Simulation summary

1. MoCl4 (molybdenum tetrachloride) (P2/c): r2SCAN+U+rVV10 (remark: the magnetic order is undecided) net magnetization 0.40 μ_B/atom
2. Li6BBiN2 (P1): DFT-r2SCAN net magnetization 0.00 μ_B/atom
3. IrAgF6 (P4_2/mcm): DFT-PBE net magnetization 0.25 μ_B/atom
4. RuCoFeP (P4/nmm): DFT-r2SCAN (remark: the magnetic order is undecided) net magnetization 0.00 μ_B/atom
5. BiRhSe2S (Pnma): r2SCAN+rVV10 net magnetization 0.00 μ_B/atom
6. AlPdTi (Cmcm): DFT-PBE net magnetization 0.34 μ_B/atom
7. Rb2PoBr6 (P4_2/m): r2SCAN+rVV10 net magnetization 0.00 μ_B/atom
8. infinite-layer FeCaO2 (P4/mmm): DFT-r2SCAN net magnetization 0.00 μ_B/atom